PET-OMat-S (machine-learned potential) run on tetragonal Ge4S5Zn (space group I4/mmm, tetragonal) finished: ΔEf = -0.27 eV atom⁻¹
PBE run on rhombohedral HfNiSi4 (space group R-3m, rhombohedral) (remark: doubtful: it includes the strain energy of another functional's geometry) finished: ΔEf = -0.33 eV atom⁻¹
PET-OMat-S (machine-learned potential) run on orthorhombic GeSb2Se2Te2 (space group Imm2, orthorhombic) finished: ΔEf = -0.09 eV atom⁻¹
LDA run on tetragonal MoSe6W (space group P4/mmm, tetragonal) finished: ΔEf = 0.22 eV atom⁻¹